First-principles data

crystal & symmetry & case & method & result \\
\hline
FeCo$_{4}$Ni$_{4}$ & I4/mmm, #139 & - & r2SCAN meta-GGA & average formation energy E$_{f}$ for a vacancy set 1.71 eV \\
Zr2In3 & P4/m & - & r2SCAN+rVV10 & magnetic moment 0.0 μB per atom \\
Na$_{2}$PdF$_{5}$ & C2/m, #12 & - & HSE06 hybrid DFT & calculated bandgap energy 3.0 eV \\
CuAu-ordered In$_{0.5}$Al$_{0.5}$As & P$\bar{4}$m2, #115 & Zn substituting for In & the study of a defect (r2SCAN+rVV10, against HSE06's band edges) & ΔH$_{f}$ of the defect at E$_{F}$ = E$_{VBM}$ + E$_{g}$/2 in its most favorable growth limit -0.03 eV \\
SrSiN$_{2}$(100) slab & P2$_{1}$/c, #14 & - & r2SCAN+rVV10 & VBM depth below vacuum 2.3 eV \\
FeNi9Ga2 & P4/mmm & - & r2SCAN meta-GGA & mass density 9.10 g/cm3; E$_{hull}$ (compound itself excluded from the hull) -1 meV per atom; cohesive energy E$_{c}$ 4.58 eV/atom; total DOS at the Fermi energy 0.46 per eV per atom \\
Ti2Ge & Pnma & (010) surface & r2SCAN meta-GGA & surface energy γ 2.0 J m-2 \\
Te$_{2}$O$_{5}$ & P2$_{1}$, #4 & - & r2SCAN+rVV10 & separation between the STH level and the top of the valence band 1.67 eV; hole self-trapping energy 0.41 eV \\